hydroxylated m-HfO2(-111) with 2.3 terminal OH, 2.3 bridging OH and 2.3 H2O per nm², surface O atom (bonded to H and Hf, and to Al of the adsorbate; 0.2 Å below the adsorbate-free surface's top heavy atom) beside the adsorbed product of the step O-H* + AlMe2(OiPr) → O-AlMe(OiPr)* + CH4, at a coverage of 0.76/nm²
functional: HSE06 ΔSCF on r2SCAN+rVV10 geometries
remark: its lab check passed, but had no case like this; the product may have lower forms
O 1s BE (vs. E_vac of the adsorbate-free surface, one-point calibration to experiment): 537.30 eV
O 1s relative binding energy (substrate line set to zero): 2.58 eV

wurtzite (B4) ZnO with a bare (10-10) surface, surface O atom (bonded to Mo of the adsorbate; 4.5 Å above the adsorbate-free surface's top heavy atom) beside reacted MoF6 (split into F5MoO (with O from the slab, on Zn) and F (on Zn)), at a coverage of 0.75/nm²
functional: r2SCAN ΔSCF on r2SCAN+rVV10 geometries
remark: its lab check passed, but had no case like this; other products may be lower; less sure, as electrons probably drifted into a level that the hole pulls down
O 1s BE (vs. E_vac of the adsorbate-free surface, one-point calibration to experiment): 537.28 eV
O 1s relative binding energy (substrate line set to zero): 1.81 eV
O 1s XPS shift due to final-state effects, measured from the substrate's own peak: 0.47 eV

α-cristobalite SiO2(101) with 4.9 Si-H per nm², O atom (in C2H5O2; bonded to H and C; donating an H bond to O) of reacted acetic acid (turned into C2H5O2 (with H from the slab, on Si)), coverage 0.61 per nm²
functional: PBEsol ΔSCF on r2SCAN+rVV10 geometries
remark: its lab check passed, but had no case like this; other products may be lower
O 1s BE (vs. E_vac of the adsorbate-free surface, one-point calibration to experiment): 538.36 eV
O 1s relative binding energy (substrate line set to zero): 0.65 eV

(0001)-oriented α-Al2O3 with its surface hydroxylated to 15.3 bridging OH per nm², surface O atom (bonded to H and 2 Al, and to Al of the adsorbate; donating 2 H bonds to O; 0.2 Å above the adsorbate-free surface's top heavy atom) beside intact adsorbed Al2Me6, at a coverage of 0.73/nm²
functional: r2SCAN ΔSCF on r2SCAN+rVV10 geometries
remark: its lab check passed, but had no case like this; partly dissociated, with a bond stretched by over 18%
O 1s BE (vs. E_vac of the adsorbate-free surface, one-point calibration to experiment): 536.50 eV
O 1s relative binding energy (substrate line set to zero): 2.26 eV
O 1s core-level shift excluding final-state screening, relative to the same line of the substrate: 1.84 eV
O 1s XPS shift due to final-state effects, measured from the substrate's own peak: 0.42 eV

am-InGaZnO4 with a surface OH concentration of 6.9 per nm², surface O atom (bonded to Ga and In, and to Hf of the adsorbate; 0.4 Å below the adsorbate-free surface's top heavy atom) beside reacted Hf(NEtMe)4 (turned into C12H33HfN4 (with H from the slab, on Ga and O)), at a coverage of 0.43/nm²
functional: HSE06 ΔSCF on r2SCAN+rVV10 geometries
remark: its lab check passed, but had no case like this; one small patch, and a learned potential made the glass; the surface is metastable, as it has a lower form; other products may be lower
O 1s BE (vs. E_vac of the adsorbate-free surface, one-point calibration to experiment): 534.54 eV
O 1s relative binding energy (substrate line set to zero): 0.00 eV

(0001) face of ruthenium with 25% of its hcp hollows filled by oxygen in a 2×2 superstructure, surface O atom (bonded to Ru, and to Si of the adsorbate; 0.7 Å above the adsorbate-free surface's top heavy atom) beside intact adsorbed SiH2(NMe2)2, at a coverage of 0.99/nm²
functional: r2SCAN ΔSCF on r2SCAN+rVV10 geometries
remark: its lab check passed, but had no case like this; at best metastable, as a reacted form is lower; a bond of the surface opens
O 1s BE (vs. EF, one-point calibration to experiment): 529.24 eV

Pt(111) (clean surface), O atom (in OH; bonded to H, and to 2 Pt of the surface) of the adsorbed product of the step H2O → OH* + H* (H2O dissociates at a bond to H), at a coverage of 0.94/nm²
functional: RPBE ΔSCF on r2SCAN+rVV10 geometries
remark: the program warned about the relaxation's electronic state; the product may have lower forms
O 1s BE (vs. EF, one-point calibration to experiment): 530.46 eV

clean hexagonal La2O3(0001), surface O atom (bonded to 3 La, and to Hf of the adsorbate; 0.4 Å above the adsorbate-free surface's top heavy atom) beside intact adsorbed HfCl4, at a coverage of 0.83/nm²
functional: r2SCAN ΔSCF on r2SCAN+rVV10 geometries
remark: its lab check passed, but had no case like this; a little less sure, as it converged slowly
O 1s BE (vs. E_vac of the adsorbate-free surface, one-point calibration to experiment): 535.11 eV